* Y2Co3Ge5 (space group Ibam): r²SCAN mean Bader basin volume (Y) 14.8 Å³, mean Bader basin volume (Co) 14.0 Å³, mean Bader basin volume (Ge) 17.8 Å³
* Na2ClF (space group P4/nmm): r²SCAN distance to the next valence band 0.00 eV